First-principles data

## hydroxylated wurtzite ZnO(0001) surface with 5.6 OH per nm² in bridge sites, Cl atom (bonded to 2 Zn of the surface; accepting an H bond from O) of reacted HCl (split into Cl (on Zn) and H (on O)), coverage 0.92 per nm²
r2SCAN ΔSCF on r2SCAN+rVV10 geometries results
remark: its lab check passed, but had no case like this; the slab has an unscreened polarization field; the slab's own field lowers the top's lines by roughly 0.2 eV against the substrate's; other products may be lower
Cl 2p3/2 binding energy (referenced to the vacuum level of the adsorbate-free surface, calibrated to one measured line): 201.89 eV

## F/a-Al2O3 at 7.2 F atoms nm⁻², Cl atom (bonded to Al of the surface) of reacted SiHCl3 (split into Cl2HSi (on O) and Cl (on Al)), coverage 0.90 per nm²
HSE06 ΔSCF on r2SCAN+rVV10 geometries results
remark: its lab check passed, but had no case like this; one small patch, and a learned potential made the glass; the surface is metastable, as it has a lower form; other products may be lower
Cl 2p3/2 binding energy (referenced to the vacuum level of the adsorbate-free surface, calibrated to one measured line): 204.72 eV